Simulation summary

Q: What does PBEsol on HSE06 geometries give for substitutional Tc on the Zn site in wurtzite zinc oxide (charge +1, spin 2, about Cs symmetry, nucleus: Zn with 4 O at 1.95 to 2.01 Å, 3.06 Å from the atom with the most spin) (remark: the isotropic part lacks core polarization)?
A: The isotropic hyperfine coupling constant of ⁶⁷Zn is 6.33 MHz and the axial hyperfine parameter b(⁶⁷Zn) (where A∥ = a + 2b) is 0.12 MHz.